At the HSE06 hybrid DFT level, neutral V_O (next to 1 Ge and 2 Pd) in a sheet of Pd2GeO6 (27-atom host supercell) shows a height between the outermost atoms of 2.029 Å, a mean outward shift of the defect site's first shell of neighbours of 0.018 Å and a largest shift of a host atom of 0.239 Å.
At the HSE06 hybrid DFT level, the tetragonal Fe2CoB2(101) surface (P4/mbm, No. 127) (3.8 Å thick film) (remark: doubtful: it includes the strain energy of another functional's geometry) shows a surface energy of 2.82 J/m2.
At the DFT-LDA level, the cubic TiTaNbIr(110) surface (F-43m, No. 216) (13.4 Å thick film) shows a density of states within about 0.2 eV of the Fermi level of 0.912 states/eV per atom.
At the HSE06 hybrid DFT level, the monoclinic Na2TiNi2S4(010) surface (C2/m, No. 12) (7.0 Å thick film) (remark: doubtful: it includes the strain energy of another functional's geometry) shows a surface energy of 0.55 J/m2.
According to r2SCAN+D3(BJ)-ATM, Sr_Mg in rhombohedral MgVI4 (R-3m, No. 166) (1 in every 4 substituted) has a net spin moment of the cell of 12 μB and a largest spin moment on one atom of 2.839 μB.
At the HSE06 hybrid DFT level, the monoclinic V7W2Mo2(100) surface (C2/m, No. 12) (10.8 Å thick film) (remark: doubtful: it includes the strain energy of another functional's geometry) shows a surface energy of 3.20 J/m2.
According to optB88-vdW, the cubic PtAg3(311) surface (Pm-3m, No. 221) (4.8 Å thick film) (remark: doubtful) has a density of states within about 0.2 eV of the Fermi level of 0.331 states/eV per atom.
At the HSE06 hybrid DFT level, monoclinic HgZn2SSe2 (Cm, No. 8) shows a formation energy of -0.69 eV/atom.
At the DFT (PBEsol) level, Cr_Zr in cubic perovskite barium zirconium oxide (1 in every 8 substituted) shows a net spin moment of the cell of 2 μB and a largest spin moment on one atom of 1.746 μB.
According to r2SCAN meta-GGA, RuCo3NiAg3 (P1) has a density of states within about 0.4 eV of the Fermi level of 0.784 states/eV per atom, a spin polarisation near the Fermi level of -57.96 % and a largest spin moment on one atom of 2.067 μB.
At the r2SCAN meta-GGA level, Zn substituting for Pd in ScPd2Cu (P4/mmm) (1 in 16) shows a lattice constant a of 4.002 Å, a lattice constant c of 3.755 Å, a mean distance from the doped site to its 12 nearest neighbours of 2.770 Å and a change in volume per atom of 0.603 %.
At the DFT (PBEsol) level, the tetragonal RbNaSe(100) surface (P4/nmm, No. 129) (4.8 Å thick film) shows an electron affinity of 1.20 eV.
At the PET-OMat-S (machine-learned potential) level, Ti_Nb in tetragonal ordered Ta0.75Nb0.25Mo (P4/mmm, No. 123) (1 in every 4 substituted) shows a substitution energy of 0.07 eV.
According to r2SCAN-L, LiCd3Ti4Al4Ga4 (Fmm2) has a computed band gap of 0.00 eV.
At the r2SCAN meta-GGA level, neutral V_Br in monoclinic FrHClBr (Pm, No. 6) (32-site supercell, all Δμ = 0 relative to the elemental phases) shows a formation energy of 3.56 eV.
At the r2SCAN meta-GGA level, the monoclinic CuInGa3(010) surface (P21/m, No. 11) (5.8 Å thick film) shows a mean distance to the nearest neighbour of 2.523 Å, a distance between the film's outermost nuclei of 4.387 Å and a shortest distance between two atoms of 2.410 Å.
At the DFT (PBEsol) level, As_P in rhombohedral Ba2AuP (R3m, No. 160) (1 in every 7 substituted) shows a computed widest gap near the Fermi level of 0.709 eV and a computed gap between filled and empty levels of 0.709 eV.
According to r2SCAN meta-GGA, hexagonal Zn7Al (P-6m2, No. 187) has a density of states within about 0.4 eV of the Fermi level of 0.194 states/eV per atom.
At the HSE06 hybrid DFT level, orthorhombic Ba2Mg2SiGe (Pmc21, No. 26) shows a computed band gap of 0.39 eV.
According to N12, neutral H_i in triclinic Ga4Al4P7As (P1, No. 1) (32-site supercell, all Δμ = 0 relative to the elemental phases) (remark: doubtful: it includes the strain energy of another functional's geometry) has a formation energy of 1.84 eV.
At the r2SCAN meta-GGA level, a (001)-oriented film of CrIr2 (approximately 8 Å in thickness, {0001}-oriented in the parent hexagonal frame, gold in place of the outermost iridium) shows a density of states within about 0.2 eV of the Fermi level of 0.827 states/eV per atom, a spin polarisation near the Fermi level of 43.03 % and a largest spin moment on one atom of 3.373 μB.
At the GAM level, the orthorhombic AgCu2Al(100) surface (Pmmn, No. 59) (12.9 Å thick film) shows a work function of 4.61 eV.
At the DFT (PBEsol) level, a neutral Al vacancy (next to 8 Al, 2 Cu and 2 Ta) in TaMoCuAl8 (Cm) (33-atom cell) shows a density of states within about 0.4 eV of the Fermi level of 0.335 states/eV per atom.
At the r2SCAN meta-GGA level, neutral Te_Pb (site 1 of 5) in orthorhombic Pb5CdSe3Te3 (Pmm2, No. 25) (24-atom host supercell) shows a mean outward shift of the defect site's first shell of neighbours of -0.011 Å and a largest shift of a host atom of 0.210 Å.
According to PET-OMat-S (machine-learned potential), neutral V_Tl (3-fold site) in monoclinic Tl2CuAsO4 (P21, No. 4) (32-site supercell, all Δμ = 0 relative to the elemental phases) (remark: doubtful: it relaxed to a cell whose proportions differ from the given one's by over 8%) has a formation energy of 1.42 eV.
According to HSE06 hybrid DFT, the monoclinic ZrAg5(100) surface (C2/m, No. 12) (13.1 Å thick film) has a work function of 4.29 eV.
According to MACE-MPA-0+D3(BJ) (machine-learned potential), neutral V_O in cubic Ba2SnTiO6 (Fm-3m, No. 225) (40-site supercell, all Δμ = 0 relative to the elemental phases) has a formation energy of 4.33 eV.
According to MACE-MPA-0 (machine-learned potential), Tl3PO4 (P63) has a volume of 22.4 Å³/atom.
At the PET-OMat-S (machine-learned potential) level, CaPtAl (P-62m) shows a bulk modulus of 84 GPa.
According to HISS, the orthorhombic Mg2CdZn2Se5(100) surface (Imm2, No. 44) (8.2 Å thick film) has a computed band gap of 3.44 eV.
At the DFT (PBEsol) level, cubic RhNi3 (Pm-3m, No. 221) shows a density of states within about 0.2 eV of the Fermi level of 1.739 states/eV per atom, a mean Fermi velocity of 2.339 10⁵ m/s, a spin polarisation near the Fermi level of -42.61 %, a largest spin moment on one atom of 0.635 μB, a magnetocrystalline anisotropy (positive for an easy axis) of 0.000 meV/atom and a magnetocrystalline anisotropy per volume (positive for an easy axis) of 0.000 MJ/m³.
At the DFT-LDA level, orthorhombic CdHgSeTe (Pmc21, No. 26) shows a computed gap between filled and empty levels of 0.075 eV.